## RuCoNiAl3 [P4mm], -1% biaxial strain in the (001) plane
MS-B86bl results
electronic density of states near the Fermi level (within about 0.2 eV): 0.341 states/eV per atom
E(ε) − E(0): 2.716 meV per atom
average in-plane stress (tensile positive): -3.569 GPa

## hexagonal Ti6Al2As [P-62m], on the lattice of Ti6Ga2As
DFT-r2SCAN results
average nearest-neighbor distance ⟨dNN⟩: 2.622 Å
mean distance between the aluminum site and the 9 closest atoms: 2.713 Å

## AlB2N3 [P63mc], -1% biaxial strain in the (0001) plane
DFT-PBEsol results
calculated minimum direct band gap: 4.705 eV

## tetragonal KNaCdSnS4 [I-4]
r2SCAN+D3(BJ)-ATM results
ε(0): 8.9

## rhombohedral MgHg2ZnS4 [R3m]
DFT-PBEsol results
calculated energy band gap: 0.54 eV

## tetragonal AgInGa4S4Se4 [P-42m], +2.25% shear strain between [110] and [001]
PET-OMAD-S (machine-learned potential) results
remark: without LO-TO splitting
highest optical phonon frequency at Γ: 328 cm⁻¹

## trigonal Nb3TiC2Sn2 [P3m1]
PET-OMAD-S (machine-learned potential) results
remark: without LO-TO splitting
highest optical phonon frequency at Γ: 631 cm⁻¹

## tetragonal Hf5Pd [P4/mmm]
DFT-HSE06 results
remark: without LO-TO splitting
highest optical phonon frequency at Γ: 146 cm⁻¹

## monoclinic InGa2PAs2 [Cm]
PET-OMAD-S (machine-learned potential) results
modulus of rigidity (Hill average): 33.17 GPa
VRH Young's modulus: 84.84 GPa
ν_VRH: 0.279
HV (empirical estimate): 5.009 GPa
longitudinal acoustic velocity (polycrystalline average): 4.592 km s⁻¹
transverse acoustic velocity vT in polycrystalline form: 2.543 km s⁻¹

## tetragonal Zr2WIn [P4/mmm]
DFT-r2SCAN results
room-temperature resistivity: 34.7 uOhm cm

## tetragonal Zn2SnSiP4 [I-4]
DFT-r2SCAN results
ΔEf: -0.33 eV/atom

## cubic Cu3PSe4 [P-43m]
HSE03 results
longitudinal acoustic velocity (polycrystalline average): 4.278 km s⁻¹
transverse acoustic velocity vT in polycrystalline form: 2.180 km s⁻¹
Debye temperature from elastic constants: 264.1 K